Calculated properties

HSEsol predicts that Nb2Mo3 (R-3m) (at 6 GPa) has a computed band gap of 0.00 eV.